DFT results

r2SCAN+rVV10 gives monoclinic Ta<sub>2</sub>Rb<sub>3</sub>BS<sub>11</sub> in No. 9 an electrons per atom (filled shells, Rb 4p) of 6.0, a band centre from the valence band top (filled shells, Rb 4p) of -10.03 eV, an electrons per atom (filled shells, Ta 5d) of 3.7, an electrons per atom (filled shells, B 2p) of 2.3, an electrons per atom (filled shells, S 3p) of 4.5 and a band centre from the valence band top (filled shells, S 3p) of -2.50 eV.
r²SCAN predicts that tetragonal Pt<sub>2</sub>HfScCa in No. 119 has an electrons per atom (filled shells, Sc 3d) of 1.9, a band centre from the Fermi level (filled shells, Sc 3d) of -2.33 eV, an electrons per atom (filled shells, Hf 5d) of 3.1, a band centre from the Fermi level (filled shells, Hf 5d) of -2.45 eV, an electrons per atom (filled shells, Pt 5d) of 8.9 and a band centre from the Fermi level (filled shells, Pt 5d) of -4.01 eV.
r²SCAN gives cubic Mg<sub>23</sub>Ce<sub>6</sub>P in No. 225 an electrons per atom (filled shells, Ce 5d) of 2.8, a band centre from the Fermi level (filled shells, Ce 5d) of -1.36 eV, an electrons per atom (filled shells, Ce 4f) of 1.1, a band centre from the Fermi level (filled shells, Ce 4f) of -0.51 eV, an electrons per atom (filled shells, P 3p) of 3.7 and a band centre from the Fermi level (filled shells, P 3p) of -2.77 eV.
r²SCAN gives Zr2Pd3Ga4 in Cmce an electrons per atom (filled shells, Ga 4p) of 2.2 and a band centre from the Fermi level (filled shells, Ga 4p) of -3.29 eV.
r²SCAN predicts that hexagonal Ni<sub>4</sub>EuB in No. 191 has an electrons per atom (filled shells, B 2p) of 2.6 and a band centre from the Fermi level (filled shells, B 2p) of -4.25 eV.
r2SCAN+U+rVV10 predicts that tetragonal CrRb<sub>2</sub>Cl<sub>5</sub> in No. 123 has an electrons per atom (filled shells, Rb 4p) of 6.0, a band centre from the valence band top (filled shells, Rb 4p) of -8.78 eV, an electrons per atom (filled shells, Cr 3d) of 4.5, a band centre from the valence band top (filled shells, Cr 3d) of -2.21 eV, an electrons per atom (filled shells, Cl 3p) of 5.6 and a band centre from the valence band top (filled shells, Cl 3p) of -1.62 eV.
r²SCAN gives La2RhGa12 in P4/nbm an electrons per atom (filled shells, Ga 4s) of 1.0, a band centre from the Fermi level (filled shells, Ga 4s) of -6.58 eV, an electrons per atom (filled shells, Ga 4p) of 2.0 and a band centre from the Fermi level (filled shells, Ga 4p) of -3.51 eV.
r2SCAN+U gives orthorhombic CrMgO<sub>3</sub> in No. 62 an electrons per atom (filled shells, Cr 3d) of 4.0, a band centre from the valence band top (filled shells, Cr 3d) of -3.28 eV, an electrons per atom (filled shells, O 2p) of 5.1 and a band centre from the valence band top (filled shells, O 2p) of -3.27 eV.
r²SCAN gives trigonal TaCr<sub>2</sub>Ba<sub>4</sub>S<sub>9</sub> in No. 150 an electrons per atom (filled shells, Ba 5p) of 6.0, a band centre from the valence band top (filled shells, Ba 5p) of -13.78 eV, an electrons per atom (filled shells, Cr 3d) of 4.8, a band centre from the valence band top (filled shells, Cr 3d) of -3.16 eV, an electrons per atom (filled shells, Ta 5d) of 3.7 and an electrons per atom (filled shells, S 3p) of 5.0.
r2SCAN+rVV10 predicts that cubic K<sub>3</sub>AsSe<sub>3</sub> in No. 198 has an electrons per atom (filled shells, K 3p) of 6.0, a band centre from the valence band top (filled shells, K 3p) of -13.18 eV, an electrons per atom (filled shells, As 4s) of 1.8, a band centre from the valence band top (filled shells, As 4s) of -10.20 eV, an electrons per atom (filled shells, As 4p) of 2.9 and an electrons per atom (filled shells, Se 4p) of 4.9.
r²SCAN predicts that rhombohedral ordered Sr<sub>0.25</sub>Ca<sub>0.75</sub>Pd<sub>2</sub> in No. 160 has an electrons per atom (filled shells, Pd 4d) of 9.5 and a band centre from the Fermi level (filled shells, Pd 4d) of -2.77 eV.
r²SCAN gives orthorhombic Ir<sub>2</sub>MgLa<sub>2</sub> in No. 71 an electrons per atom (filled shells, La 5d) of 2.3, a band centre from the Fermi level (filled shells, La 5d) of -2.55 eV, an electrons per atom (filled shells, La 4f) of 0.2, a band centre from the Fermi level (filled shells, La 4f) of -2.01 eV, an electrons per atom (filled shells, Ir 5d) of 8.2 and a band centre from the Fermi level (filled shells, Ir 5d) of -2.41 eV.
r2SCAN+U gives trigonal KCrS<sub>2</sub>O<sub>8</sub> in No. 147 an electrons per atom (filled shells, O 2p) of 4.9 and a band centre from the valence band top (filled shells, O 2p) of -3.44 eV.
r2SCAN+U gives tetragonal URb<sub>2</sub>OCl<sub>5</sub> in No. 107 an electrons per atom (filled shells, O 2p) of 4.3, a band centre from the valence band top (filled shells, O 2p) of -2.67 eV, an electrons per atom (filled shells, Cl 3p) of 5.4 and a band centre from the valence band top (filled shells, Cl 3p) of -2.17 eV.
r²SCAN predicts that monoclinic Al<sub>11</sub>MnCa in No. 12 has an electrons per atom (filled shells, Mn 3d) of 6.0, a band centre from the Fermi level (filled shells, Mn 3d) of -2.45 eV, an electrons per atom (filled shells, Al 3p) of 2.2 and a band centre from the Fermi level (filled shells, Al 3p) of -4.17 eV.
r²SCAN gives tetragonal ZnPt<sub>9</sub>Zr<sub>2</sub> in No. 123 an electrons per atom (filled shells, Zr 4d) of 2.9, a band centre from the Fermi level (filled shells, Zr 4d) of -3.67 eV, an electrons per atom (filled shells, Pt 5d) of 9.0, a band centre from the Fermi level (filled shells, Pt 5d) of -3.47 eV, an electrons per atom (filled shells, Zn 3d) of 10 and a band centre from the Fermi level (filled shells, Zn 3d) of -7.02 eV.
r²SCAN gives Ag2HgTcF8 in P2/m an electrons per atom (filled shells, F 2p) of 5.6 and a band centre from the valence band top (filled shells, F 2p) of -4.55 eV.
r2SCAN+U gives monoclinic Ga<sub>2</sub>MnNa<sub>2</sub>O<sub>6</sub> in No. 12 an electrons per atom (filled shells, Mn 3d) of 4.8, a band centre from the valence band top (filled shells, Mn 3d) of -3.41 eV, an electrons per atom (filled shells, Ga 4s) of 0.5, a band centre from the valence band top (filled shells, Ga 4s) of -5.14 eV, an electrons per atom (filled shells, Ga 4p) of 0.7 and a band centre from the valence band top (filled shells, Ga 4p) of -3.32 eV.
r2SCAN+rVV10 predicts that monoclinic C<sub>15</sub>H<sub>12</sub>N<sub>2</sub>O in No. 4 has an electrons per atom (filled shells, N 2p) of 3.4 and a band centre from the valence band top (filled shells, N 2p) of -4.49 eV.
r2SCAN+rVV10 predicts that orthorhombic InAu<sub>2</sub>BaSe<sub>4</sub> in No. 23 has an electrons per atom (filled shells, In 5p) of 1.6, an electrons per atom (filled shells, Se 4p) of 4.8 and a band centre from the Fermi level (filled shells, Se 4p) of -2.51 eV.
r2SCAN+rVV10 gives C4H12N2O8P2Zn2 in P-1 an electrons per atom (filled shells, C 2p) of 2.9, a band centre from the valence band top (filled shells, C 2p) of -5.23 eV, an electrons per atom (filled shells, P 3p) of 1.1, a band centre from the valence band top (filled shells, P 3p) of -4.81 eV, an electrons per atom (filled shells, O 2p) of 5.1 and a band centre from the valence band top (filled shells, O 2p) of -2.67 eV.
r2SCAN+rVV10 predicts that orthorhombic AgYBaTe<sub>2</sub>S in No. 63 has an electrons per atom (filled shells, Ag 4d) of 9.8, a band centre from the valence band top (filled shells, Ag 4d) of -4.14 eV, an electrons per atom (filled shells, Ba 5p) of 6.0, a band centre from the valence band top (filled shells, Ba 5p) of -13.16 eV, an electrons per atom (filled shells, Y 4d) of 1.9 and an electrons per atom (filled shells, Te 5s) of 1.8.
r²SCAN predicts that orthorhombic ordered ZnSn<sub>0.5</sub>Ge<sub>0.5</sub>N<sub>2</sub> in No. 31 has an electrons per atom (filled shells, Zn 3d) of 10, a band centre from the valence band top (filled shells, Zn 3d) of -5.41 eV, an electrons per atom (filled shells, Sn 5s) of 1.0, a band centre from the valence band top (filled shells, Sn 5s) of -8.61 eV, an electrons per atom (filled shells, Sn 5p) of 1.2 and a band centre from the valence band top (filled shells, Sn 5p) of -4.11 eV.
r2SCAN+rVV10 gives triclinic C<sub>17</sub>H<sub>13</sub>CuIN<sub>3</sub>S in No. 2 an electrons per atom (filled shells, C 2p) of 2.5, a band centre from the valence band top (filled shells, C 2p) of -6.19 eV, an electrons per atom (filled shells, S 3p) of 4.4, a band centre from the valence band top (filled shells, S 3p) of -3.06 eV, an electrons per atom (filled shells, I 5p) of 5.6 and a band centre from the valence band top (filled shells, I 5p) of -2.02 eV.